Simulation summary

PBE+D3(BJ) predicts that hexagonal CuSe (P6_3mc) has a formation energy of 0.0 eV/atom. Experimentally, CuSe (α, P63/mmc) has a formation enthalpy of -39.5 kJ/mol (298.15 K, direct synthesis calorimetry). PET-OMat-S (machine-learned potential) gives orthorhombic Sc2ZrNbAg4 (Pmm2) a formation energy of 0.0 eV/atom.